Simulation summary

Pb4SSe2Te (space group P2/m), +1.6% biaxial strain in the (001) plane by PET-OMat-S (machine-learned potential) (remark: without LO-TO splitting) -> highest phonon wavenumber at q = 0 (without LO–TO splitting) 152 cm-1
CsSbTe<sub>2</sub> (space group No. 160) by PET-OMat-S (machine-learned potential) (remark: without LO-TO splitting) -> highest phonon wavenumber at q = 0 (without LO–TO splitting) 142 cm-1
AuAgBa<sub>2</sub>Sb<sub>2</sub> (space group No. 7), uniaxial [100] strain of +1% by SevenNet-0 (machine-learned potential) (remark: without LO-TO splitting) -> highest phonon wavenumber at q = 0 (without LO–TO splitting) 133 cm-1
Zr2TiZn (space group P42/mmc) by PET-MAD-S 1.6 (machine-learned potential) (remark: without LO-TO splitting) -> highest phonon wavenumber at q = 0 (without LO–TO splitting) 243 cm-1